Calculated properties

Within r2SCAN+rVV10, P42/nmc hafnium oxide (001) with a Fm-3m holmium arsenide (100) overlayer is found to have a closest atomic contact across the interface of 2.25 angstrom and an interface dipole of 0.00 eV.